Simulation summary

Compound & Symmetry & System & measured & Method & Remark & Result \\
\hline
MoMn3S4 & P-43m & - & - & SOGGA & doubtful & near-Fermi-level density of states (DOS, window half-width ≈ 0.2 eV) 0.593 states/eV per atom; electron spin polarization in an energy window around E$_F$ 88.24 %; largest atomic spin magnetic moment 3.093 μB \\
sodium ruthenium oxide NaRuO$_3$ & P2$_1$/m, No. 11 & - & - & TASK & - & near-Fermi-level density of states (DOS, window half-width ≈ 0.2 eV) 0.344 states/eV per atom; electron spin polarization in an energy window around E$_F$ 99.98 %; largest atomic spin magnetic moment 0.625 μB \\
Sc-W-Mo compound ScWMo$_4$ & C2/m, No. 12 & uniaxial strain ∥ [001]: +2% & - & DFT-PBEsol & - & near-Fermi-level density of states (DOS, window half-width ≈ 0.2 eV) 0.692 states/eV per atom; E$_{strained}$ − E$_{unstrained}$ 6.076 meV per atom; longitudinal stress in uniaxial tension (+) or compression (−) 5.911 GPa \\
CdGe2 & R-3m & - & - & r²SCAN-L & - & near-Fermi-level density of states (DOS, window half-width ≈ 0.2 eV) 0.317 states/eV per atom; ⟨v$_F$⟩ 9.867 10⁵ m/s \\
scandium palladium germanide Sc$_5$PdGe$_4$ & P4/mmm, No. 123 & - & - & r²SCAN+SOC & doubtful: the average over energy may be far from the value at the Fermi level itself, and can even change the other way & near-Fermi-level density of states (DOS, window half-width ≈ 0.2 eV) 0.721 states/eV per atom \\
D022 Al$_3$Zr & I4/mmm, No. 139 & - & Al3Zr (tetragonal, I4/mmm): Young's modulus = 196 GPa & optB88-vdW & - & near-Fermi-level density of states (DOS, window half-width ≈ 0.2 eV) 0.355 states/eV per atom; ⟨v$_F$⟩ 5.832 10⁵ m/s; Hill shear modulus 76.94 GPa; polycrystalline Young's modulus (Hill) 181.7 GPa; c$_{11}$ 176.8 GPa; c$_{12}$ 80.42 GPa \\
V4N & Pm-3m & on the lattice of Mn4N & - & DFT (LDA) & - & near-Fermi-level density of states (DOS, window half-width ≈ 0.2 eV) 1.056 states/eV per atom \\
GeNbSiZr & Pmmm, No. 47 & - & - & DFT-PBEsol & - & near-Fermi-level density of states (DOS, window half-width ≈ 0.2 eV) 0.574 states/eV per atom; ⟨v$_F$⟩ 5.221 10⁵ m/s \\
Ti5Mo4 & P-3m1 & - & - & MS-B86bl & - & near-Fermi-level density of states (DOS, window half-width ≈ 0.2 eV) 1.130 states/eV per atom \\
Ru-Rh-Co compound Ru$_3$RhCo$_6$ & P3m1, No. 156 & uniaxial strain ∥ [1$\bar{1}$00]: +3% & - & DFT-PBEsol & doubtful & near-Fermi-level density of states (DOS, window half-width ≈ 0.2 eV) 1.087 states/eV per atom; E$_{strained}$ − E$_{unstrained}$ 18.90 meV per atom \\
Hf-Pt compound Hf$_3$Pt & Cmcm, No. 63 & fixed Hf$_3$Co cell & - & DFT-HSE06 & - & near-Fermi-level density of states (DOS, window half-width ≈ 0.2 eV) 0.731 states/eV per atom \\
indium tin oxide In$_2$SnO & P6$_3$/mmc, No. 194 & - & - & DFT-HSE06 & - & near-Fermi-level density of states (DOS, window half-width ≈ 0.2 eV) 0.276 states/eV per atom; c$_{11}$ 65.16 GPa; c$_{12}$ 68.01 GPa; c$_{13}$ 41.64 GPa; c$_{33}$ 91.11 GPa; c$_{44}$ -4.73 GPa \\